At the r2SCAN meta-GGA level, a Si dangling bond (backed by two N and one O) with added O near the interface of SiO2 on Si3N4 (0.7 Å into the amorphous Si3N4 from interface 2) (remark: one site in one model; shallow levels aren't counted; a lower structure may be missing; the passivant also bonds to other atoms; probably a metastable form) shows a stable charge state q for any EF in the a-Si3N4 gap of -1 e.